PW91 gives a slab model of the (0001) surface of FeCo2 (parent-cubic {111} orientation, thickness of about 12 Å, with replacement of the outermost cobalt by platinum) an average DOS within approximately ±0.2 eV of the Fermi level of 0.716 states/eV per atom, a spin polarization near the Fermi level of -54.20 % and a highest spin magnetic moment among all atomic sites of 2.706 μB.
PBEsol gives the (11-20) surface of silver subfluoride (Ag2F) (P-3m1) (7.4 Å film) an average DOS within approximately ±0.2 eV of the Fermi level of 0.137 states/eV per atom.